First-principles data

Compound  Space group  Case  Functional  Seebeck coefficient S at T = 600 K and doping concentration 1e+18 cm⁻³ [uV/K]  Seebeck coefficient S at T = 600 K and doping concentration 1e+19 cm⁻³ [uV/K]  Seebeck coefficient S at T = 600 K and doping concentration 1e+20 cm⁻³ [uV/K]  Seebeck coefficient S at T = 600 K and doping concentration 1e+21 cm⁻³ [uV/K]
orthorhombic ZnTa$_{2}$O$_{6}$ (zinc tantalate)  Imm2  hole transport  r2SCAN with spin–orbit coupling  737  539  342  152
rhombohedral perovskite BiAlO$_{3}$  -  conduction electrons  HSE06 with spin–orbit coupling  -576  -379  -190  -58